Simulation summary

cubic Co3CdN in Pm-3m, No. 221, (100)-oriented surface by r2SCAN meta-GGA -> surface energy 1.5 J/m²
Cr-jarosite KCr3(SO4)2(OH)6 by r²SCAN+U (remark: the magnetic order is undecided) -> largest atomic moment 2.44 μB, magnetisation 0.13 T, lead of parallel spins over the best other order -4 meV per magnetic atom [observed: ordered moment 1.1 μB (jarosite, for Cr)]